Calculated properties

ordered Sn0.25Si0.75O2 (Pmmm), under biaxial strain of -1% in the (001) plane by PBEsol => directional harmonic mean hole mass ⟨1/m_h*⟩⁻¹ 1.341 mₑ, strain energy 4.739 meV/atom, mean in-plane stress (negative in compression) -8.080 GPa
Zr3Hf3N4O6 (Cm), applied [001]–[100] shear of +0.75% by PBEsol (remark: doubtful) => directional harmonic mean hole mass ⟨1/m_h*⟩⁻¹ 1.349 mₑ
NbTaAl2Ca4O12 (I4/mmm) by PBEsol (remark: doubtful) => directional harmonic mean hole mass ⟨1/m_h*⟩⁻¹ 1.313 mₑ
Ga2Sc2YN5 (Imm2), ε_[001] = +1.6%, uniaxial by r²SCAN => directional harmonic mean hole mass ⟨1/m_h*⟩⁻¹ 0.489 mₑ, strain energy 2.478 meV/atom, tension-positive uniaxial stress 3.812 GPa
SnGeSi6O16 (C2), under biaxial strain of -2% in the (010) plane by PBE => directional harmonic mean hole mass ⟨1/m_h*⟩⁻¹ 3.247 mₑ
α-lithia, under 3 GPa pressure by PBE => directional harmonic mean hole mass ⟨1/m_h*⟩⁻¹ 1.353 mₑ
cubic strontium titanium oxide (Pm-3m) by PBE (remark: doubtful) => directional harmonic mean hole mass ⟨1/m_h*⟩⁻¹ 1.157 mₑ
Al2ScIn3N6 (Cm) by PBE => directional harmonic mean hole mass ⟨1/m_h*⟩⁻¹ 1.375 mₑ
InScY6N8 (P2/m), under biaxial strain of +1% in the (001) plane by PBE => directional harmonic mean hole mass ⟨1/m_h*⟩⁻¹ 0.437 mₑ, strain energy 3.032 meV/atom, mean in-plane stress (negative in compression) 3.532 GPa
alpha-cristobalite-like carbon dioxide, ε_[001] = +0.5%, uniaxial by PBE => directional harmonic mean hole mass ⟨1/m_h*⟩⁻¹ 1.465 mₑ
Ge4N4OS (Cm), ε_[010] = +1%, uniaxial by LDA (remark: doubtful) => directional harmonic mean hole mass ⟨1/m_h*⟩⁻¹ 2.148 mₑ
trigonal Te (P3121), +1% biaxial strain in the (0001) plane by PBE (remark: doubtful: the gap is so narrow that the bands may be inverted) => directional harmonic mean hole mass ⟨1/m_h*⟩⁻¹ 0.125 mₑ; vs experimental value: unstrained Te (P3121): hole mass 0.19 m_e
beta-quartz silicon dioxide, under biaxial strain of -1.2% in the (11-20) plane by PBE (remark: doubtful) => directional harmonic mean hole mass ⟨1/m_h*⟩⁻¹ 3.108 mₑ
KLuTe2 (I4/mcm), at the lattice parameters of LuTlTe2 by vdW-DF-C09 => directional harmonic mean hole mass ⟨1/m_h*⟩⁻¹ 0.849 mₑ
SnGeSiN4 (Pm) by PBEsol (remark: doubtful) => directional harmonic mean hole mass ⟨1/m_h*⟩⁻¹ 1.940 mₑ
Li2GeMoO6 (R-3), under 2 GPa pressure by rSCAN => directional harmonic mean hole mass ⟨1/m_h*⟩⁻¹ 1.944 mₑ
ZrHf3O8 (C222), +1% biaxial strain in the (010) plane by PBEsol (remark: doubtful) => directional harmonic mean hole mass ⟨1/m_h*⟩⁻¹ 1.706 mₑ
MgSrLi2AsPO8 (P3) by PBEsol (remark: doubtful) => directional harmonic mean hole mass ⟨1/m_h*⟩⁻¹ 5.686 mₑ
ordered W0.75Mo0.25O3 (Amm2) by PBE+U (remark: doubtful) => directional harmonic mean hole mass ⟨1/m_h*⟩⁻¹ 1.646 mₑ
8H-silicon carbide, under biaxial strain of -0.75% in the (0001) plane by GFN1-xTB (tight binding) => directional harmonic mean hole mass ⟨1/m_h*⟩⁻¹ 1.019 mₑ, strain energy 1.973 meV/atom, mean in-plane stress (negative in compression) -3.784 GPa; vs experimental value: unstrained SiC (alpha, wurtzite, P63mc): hole mass 1 m_e (300 K)
TaK2SbO6 (P4/mmm) by r²SCAN (remark: doubtful) => directional harmonic mean hole mass ⟨1/m_h*⟩⁻¹ 1.223 mₑ
calcite-type GaBO3 (R-3c), +1% biaxial strain in the (10-10) plane by mBJ (remark: doubtful) => directional harmonic mean hole mass ⟨1/m_h*⟩⁻¹ 2.181 mₑ
NbTaNa2O6 (R3), under biaxial strain of +1.5% in the (0001) plane by AM05 (remark: doubtful) => directional harmonic mean hole mass ⟨1/m_h*⟩⁻¹ 2.829 mₑ
La8N4S3Se3 (Pm) by revPBE => directional harmonic mean hole mass ⟨1/m_h*⟩⁻¹ 1.044 mₑ
AgBr (F-43m), +0.5% biaxial strain in the (001) plane by r²SCAN => directional harmonic mean hole mass ⟨1/m_h*⟩⁻¹ 0.649 mₑ, strain energy 0.036 meV/atom, mean in-plane stress (negative in compression) 0.031 GPa; vs experimental value: unstrained AgBr (Fm-3m): hole mass 1.11 m_e (weighted average)
rutile ZnF2 (P42/mnm), +3% uniaxial strain along [001] by PBEsol (remark: doubtful) => directional harmonic mean hole mass ⟨1/m_h*⟩⁻¹ 3.796 mₑ
MgCu2SiSe4 (Pmn21), -4.5% uniaxial strain along [100] by LDA => directional harmonic mean hole mass ⟨1/m_h*⟩⁻¹ 0.335 mₑ
HfCl4 (P2/c), +1% uniaxial strain along [001] by PBE+D3(BJ) (remark: doubtful) => directional harmonic mean hole mass ⟨1/m_h*⟩⁻¹ 1.710 mₑ
AlGa2In3P6 (Cm) by PBEsol => directional harmonic mean hole mass ⟨1/m_h*⟩⁻¹ 0.199 mₑ
titanium orthosilicate (P-421m) by LDA => directional harmonic mean hole mass ⟨1/m_h*⟩⁻¹ 1.846 mₑ
cubic zirconium oxysulfide by r2SCAN+rVV10 => directional harmonic mean hole mass ⟨1/m_h*⟩⁻¹ 0.645 mₑ
La2ScAlO6 (R-3), +1.6% biaxial strain in the (0001) plane, other dimensions held by PBEsol => directional harmonic mean hole mass ⟨1/m_h*⟩⁻¹ 0.996 mₑ, strain energy 7.730 meV/atom, mean in-plane stress (negative in compression) 6.676 GPa